- intermetallic Ba₃SrMg₄ [P4/mmm], -1.5% uniaxial deformation along [001]: r2SCAN-L density of states within about 0.2 eV of the Fermi energy 0.889 states/eV per atom
- Sn₄B₂TeSe [P6̄m2]: HSE12 cell volume per atom 20 Å³/atom
- Ca4TiSiO8 [Cmmm]: WC computed direct band gap 2.835 eV
- intermetallic NiPt₃ [P4/mmm]: PBEsol (remark: not the ground state) computed VBM–CBM gap 0.0 eV
- titanium niobium nitride Ti₂NbN₃ [Immm], (010) plane strained biaxially by -3%: r2SCAN maximum first-shell N–neighbour separation r_max 2.181 Å, perpendicular strain ε⊥ along the (010) normal 1.303 %
- Si4CSn3 [Cm]: LDA (remark: doubtful: it includes the strain energy of another functional's geometry) ΔHf 0.4 eV per atom
- potassium silver copper telluride K₂AgCuTe₂ [P6̄m2]: r2SCAN ΔHf -0.7 eV per atom
- C₆H₂B₂Cl₂S₄ [P1̄], pressure: 2 GPa: HSE06+D3 cell volume per atom 15 Å³/atom
- intermetallic OsIn₃ [P4₂/mnm]: PET-OMAD-S (machine-learned potential) Hill shear modulus 58.47 GPa, Hill-averaged Young's modulus 148.2 GPa, elastic constant C11 183.8 GPa, elastic constant C12 74.09 GPa, elastic constant C13 77.96 GPa, elastic constant C33 137.6 GPa
- BaSb2O6 [C2/c]: r2SCAN density ρ 5.695 g/cc, average nearest-neighbor distance 2.067 Å, lattice parameter a 7.670 Å, unit-cell parameter b 18.36 Å, c lattice constant 5.506 Å, β (conventional cell) 134.1 degrees
- C₂P₂O₆S₂ [C2/c], pressure: 6 GPa: HSE06+D3(BJ) computed VBM–CBM gap 2.8 eV
- intermetallic TiWNiAl₅ [P2], +3% uniaxial deformation along [010]: BEEF-vdW density of states within about 0.2 eV of the Fermi energy 0.654 states/eV per atom, total energy per atom referenced to zero strain 10.49 meV atom⁻¹, uniaxial normal stress (compression negative) 7.265 GPa